Simulation summary

- BaSr₂Pd [Cmcm, No. 63], (001) slab, 10.4 Å film: WC workfunction 2.48 eV
- Mg₂FeGa₃ [P6₃/mmc, No. 194], (101̄0) slab, 13.5 Å film: hybrid DFT (HSE06) (remark: doubtful) workfunction 3.74 eV
- Au₄AgSn [C2/m, No. 12], (010) slab, 13.2 Å film: hybrid DFT (HSE06) workfunction 4.69 eV
- MgBi₂Te₄, substitutional Pb on the Bi site (Pb_Bi) in a sheet, 1 in 8: DFT (PBEsol) (remark: doubtful) workfunction 5.29 eV
- Ba₄LaO₅ [I4, No. 79], (100) slab, 8.5 Å film: hybrid DFT (HSE06) workfunction 2.43 eV
- TaWS₄ [Pmmn, No. 59], nanosheet, 1 layer: MS-PBEl (remark: doubtful) workfunction 5.84 eV
- BaRh2Sb [R-3m], (11-20) surface, 6.7 Å film: v2-sregTM workfunction 3.49 eV
- ZrTi₆Ge₄ [R3̄m, No. 166], (0001) slab, 21.1 Å film: WC workfunction 4.45 eV
- Au₃Ag₂In [P6̄m2, No. 187], (112̄0) slab, 4.4 Å film: DFT (r2SCAN) (remark: doubtful) workfunction 4.82 eV
- SrMgPt2Zn [I-4m2], (100) surface, 4.2 Å film: DFT (LDA) workfunction 2.99 eV
- Ti₄C₂AsP [P6̄m2, No. 187], (112̄0) slab, 7.8 Å film: DFT (r2SCAN) workfunction 4.23 eV
- LaCoPdP2 [P4/nmm], (110) surface, 6.2 Å film: r2SCAN+rVV10 workfunction 3.93 eV
- Ca₃YHf₂As₆ [C2/m, No. 12], (010) slab, 11.9 Å film: hybrid DFT (HSE06) workfunction 4.70 eV
- CaCu₄Zn₂, (101) slab, about 8 Å thick (on the ordered crystal's own axes), with Mn for the outermost Cu: hybrid DFT (HSE06) workfunction 4.07 eV
- Nb₂WMo₆ [C2/m, No. 12], (100) slab, 6.1 Å film: HSEsol workfunction 3.98 eV
- TaWSi₄ [P4/mmm, No. 123], (110) slab, 4.6 Å film: r2SCAN+SOC workfunction 4.42 eV
- In₄GaP₂As₃ [C2, No. 5], (100) slab, 4.7 Å film: HISS (remark: doubtful) workfunction 4.36 eV
- V3Cr2Ru [P4/mmm], (110) surface, 6.2 Å film: hybrid DFT (HSE06) workfunction 4.82 eV
- Ca₆PdAu₅ [Cmmm, No. 65], (010) slab, 7.5 Å film: r2SCAN+SOC workfunction 2.98 eV
- Ca₂LaZn₂Ga₂ [R3̄m, No. 166], (112̄0) slab, 4.4 Å film: r2SCAN+D3(BJ) workfunction 3.12 eV
- CaAuInGa [Cmc21], (010) surface, 10.5 Å film: DFT (PBEsol) workfunction 3.26 eV
- CeCoSb₂ [P4/nmm, No. 129], (101) slab, 7.8 Å film: DFT (LDA) workfunction 4.44 eV
- V4SiSb2 [I4/mcm], (101) surface, 4.2 Å film: DFT (PBEsol) workfunction 4.51 eV
- BaZn₂Si₂ [I4/mmm, No. 139], (100) slab, 6.7 Å film: DFT (r2SCAN) workfunction 3.49 eV